Simulation summary

Crystal	Case	Functional	Remark	F 1s core-level binding energy (CLBE, from the surface's pre-adsorption vacuum level, aligned to one measured peak) [eV]
fluorinated (1̄11) surface of monoclinic HfO₂ with 18.3 F atoms per nm²	surface F atom (bonded to Hf, and to Al of the adsorbate; 0.5 Å below the adsorbate-free surface's top heavy atom) beside intact adsorbed AlMe2(OiPr), at a coverage of 0.76/nm²	r2SCAN ΔSCF on r2SCAN+rVV10 geometries	its lab check passed, but had no case like this; the surface is metastable, as it has a lower form; a bond of the surface opens	693.01
AlN(0001), with three F for every four top Al atoms	F atom (bonded to Al of the surface) of reacted CF2 (split into C (on Al and N) and 2 × F (on Al)), coverage 1.00 per nm²	PBEsol ΔSCF on r2SCAN+rVV10 geometries	its lab check passed, but had no case like this; the slab has an unscreened polarization field; the slab's own field lowers the top's lines by roughly 0.55 eV against the substrate's; other products may be lower	690.60